DFT results

Formula; Symmetry; Case; Functional; Remark; Surface energy γ [J m⁻²]
L10 NiCu; P4/mmm; (110) surface, 7.1 Å film; DFT-PBE; -; 1.84
Ga₄AlP₄As(100) surface; No. 44; thickness t = 3.9 Å; PBE+D3(BJ); doubtful: it includes the strain energy of another functional's geometry; 0.83